Simulation summary

GaAlTe2 (P3m1) | PBE+D3(BJ) | lowest optical phonon at the zone centre (negative if imaginary): 13.25 cm⁻¹
SrNb3O6 (strontium niobium oxide) (R3m, no. 160), Ba_Sr defect, 1 in 7 | vdW-DF-C09 | density of states within about 0.4 eV of the Fermi level: 0.430 states/eV per atom
tungsten digermanide(001) surface (I4/mmm, no. 139), 8.2 Å film | r2SCAN+rVV10 | theoretical band gap: 0.00 eV
Ta3Nb2WC6 (tantalum niobium tungsten carbide) (P-62m, no. 189) | PBEsol | formation energy: -0.22 eV per atom
IrTe2 (C2/m), (010) surface, 4.0 Å film | PBE (remark: doubtful: it includes the strain energy of another functional's geometry) | surface energy: 0.78 J/m²
Hf4N3 (hafnium nitride) (Fmmm, no. 69) | PBE | density of states within about 0.4 eV of the Fermi level: 0.450 states/eV per atom
Ni2GaAs (Pmn21), (100) surface, 6.9 Å film | PBEsol (remark: doubtful: it includes the strain energy of another functional's geometry) | surface energy: 1.48 J/m²
ReMoS2Te2 (Imm2, no. 44), Vac_Te^0 defect (next to 1 Mo and 2 Re), 24-atom cell, from the pure elements | PET-OMat-S (machine-learned potential) | formation energy: 2.64 eV
fcc iridium(001) surface (Fm-3m, no. 225), 9.6 Å film | LDA | density of states within about 0.2 eV of the Fermi level: 1.032 states/eV per atom
Hg2Mg6Cd2S8TeSe (Pm, no. 6) | MACE-MPA-0 (machine-learned potential) | formation energy: -0.94 eV per atom
BeGePAs(11-20) surface (R3m, no. 160), 5.6 Å film | PBEsol | work function: 5.44 eV
In2GaAs3 (indium gallium arsenide) (Imm2, no. 44), (100) surface, 4.2 Å film | PBEsol | electron affinity: 3.63 eV